Simulation summary

Within r²SCAN, the (10$\bar{1}$0) face of TaCo (P6$_{3}$/mmc) (slab thickness = 4.3 Å) is found to have a magnetic moment of 0.65 μB per atom. Within MS0, V4Ni2P3 (Amm2) (remark: doubtful: it includes the strain energy of another functional's geometry) is found to have an E$_{f}$ of -0.74 eV atom⁻¹. A thin film exposing the (110) face of Y$_{3}$ScIn$_{4}$ (about 10 Å thick, with gallium in place of the outermost indium) was studied in GGA-PBEsol, where its D(E) averaged from about 0.2 eV below to about 0.2 eV above E$_{F}$ equals 0.786 states/eV per atom. tetragonal double perovskite Ba$_{2}$YTaO$_{6}$ was studied in PET-OMAD-S+D3(BJ) (machine-learned potential), where its atomic volume equals 14.6 Å^3/atom. The neutral P vacancy (next to 1 Al and 3 Ga) in ordered Ga$_{2.5}$Al$_{0.5}$N$_{2}$P (P3) (36-atom cell, chemical potentials of the pure elements) was studied in GGA-PBEsol, where its defect formation energy equals 2.34 eV. Within r²SCAN+D3(BJ), a sheet of SnPt3S8 (P2/m) (3 layers) is found to have a CBM depth below vacuum of 4.86 eV. Ti$_{2}$CrRh (P4/mmm) was studied in HSE12, where its computed electronic band gap equals 0.00 eV. A Ge-on-Ga substitution in L21 FeCo$_{2}$Ga (1/8 substitution) was studied in BEEF-vdW (remark: doubtful: it includes the strain energy of another functional's geometry), where its ΔE$_{sub}$ equals 0.07 eV.